r2SCAN gives an O atom (neighbours Ga at 1.85 Å (which has 4 O), Zn at 2.00 Å (5 O), In at 2.24 Å (5 O); 2.35 Å from the defect) at an O vacancy holding one H (charge 0; as H on metal; the missing O was bonded to 3 In and 1 Ga; nearest metals In at 1.8 Å, In at 1.9 Å, In at 2.5 Å, In at 3.3 Å and In at 3.4 Å) in amorphous oxide with a metal composition of In:Ga:Zn = 4:1:1 (remark: a learned potential made the glass; it may ionize in a larger cell; this form is never the stable one in HSE06) a spin-up minus spin-down s-electron count in the atomic PAW sphere of 0.007 electrons and a p-orbital spin population in the atom's PAW sphere of 0.060 electrons.

LAK on r²SCAN geometries predicts that a Zn atom (neighbours O at 1.95, 2.11, 2.15, 2.26 and 2.38 Å; H at 1.76 Å; nearest metal Ga at 3.08 Å; 1.76 Å from the defect) at interstitial H (charge 0; as H on metal; nearest metals Zn at 1.8 Å, Ga at 2.6 Å, Ga at 2.7 Å, Ga at 2.9 Å and Zn at 3.1 Å) in amorphous In-Ga-Zn oxide (In:Ga:Zn = 2:3:1) (remark: a learned potential made the glass; this form is never the stable one in HSE06) has a spin-up minus spin-down s-electron count in the atomic PAW sphere of 0.006 electrons, a p-orbital spin population in the atom's PAW sphere of 0.017 electrons and a d-orbital spin population in the atom's PAW sphere of 0.045 electrons.